Computed values

MACE-MPA-0 (machine-learned potential) predicts that BeCdSi2As4 (space group I-4) has a bulk modulus B0 of 70 GPa. DFT (PBEsol) predicts that MnNi5Zn6 (space group Immm) has a volume per atom of 12 Å3/atom. r²SCAN+rVV10 gives C8H28F6N2O4V2 (space group P-1) (at 1 GPa) a maximum site-projected spin moment of 1.034 μ_B. DFT (PBEsol) gives Hf5Hg4Al (space group P4/mmm) (on the lattice of Hf5Zn4Al) an electronic DOS in a window of about ±0.2 eV centered on the Fermi energy of 0.587 states/eV per atom.